Calculated properties

- LaZnSiSb in P2_1, no. 4: r2SCAN+rVV10 volumetric mass density 6.11 g cm⁻³, energy above the convex hull of competing phases 119 meV atom⁻¹, E_coh 4.04 eV atom⁻¹, DOS at EF 0.07 per eV per atom
- Sc2B3N5 in P2_1, no. 4: r2SCAN average volume per atom 10.6 Å3/atom
- molybdenum tribromide (MoBr3) in Fddd, no. 70: r2SCAN+U+rVV10 site magnetic moment (max.) 2.32 μB, Js 0.00 T, energetic preference for ferromagnetism over the lowest-lying alternative ordering -1.6 meV per magnetic atom
- ThFe2B2 in P6222: r2SCAN volumetric mass density 9.52 g cm⁻³, energy above the convex hull of competing phases 113 meV atom⁻¹, E_coh 5.76 eV atom⁻¹, DOS at EF 0.34 per eV per atom
- MgGeBi2 in R-3m, no. 166: r2SCAN+rVV10 magnetic moment per atom 0.00 μ_B/atom
- Cr2SnTe5 in P3: r2SCAN+rVV10 average volume per atom 28.4 Å3/atom
- TiC6 in R-3m: r2SCAN modulus of rigidity 166 GPa, modulus of elasticity in tension 403 GPa
- SrFe8Sc4V2O24 in P-3m1, no. 164: r2SCAN+U volumetric mass density 4.27 g cm⁻³, energy above the convex hull of competing phases 49 meV atom⁻¹
- BaLaNbO5 in P2_1/c, no. 14: r2SCAN E_form -3.28 eV atom⁻¹
- Cu3Mg4Fe3Sb2O15 in P-62m, no. 189: r2SCAN+U, by a search for non-collinear orders net magnetic moment (non-collinear calculation) 0.00 μB per formula unit
- MnCrF7 in C2221: r2SCAN+U+rVV10 volumetric mass density 4.03 g cm⁻³, energy above the convex hull of competing phases 13 meV atom⁻¹
- BaMnFe3ScO8 in P3, no. 143: r2SCAN+U magnetic moment per atom 0.00 μ_B/atom
- Fe3MoO6 in Ia-3, no. 206: HSE06 computed lowest direct bandgap 1.06 eV, volumetric mass density 5.57 g cm⁻³
- tetragonal spinel copper(II) chromite: r2SCAN+U modulus of rigidity 83 GPa, modulus of elasticity in tension 218 GPa
- Be2Al6O11 in P-1, no. 2: r2SCAN incompressibility 223 GPa
- YBiIrO5 in Pmm2, no. 25: r2SCAN+rVV10 average volume per atom 13.1 Å3/atom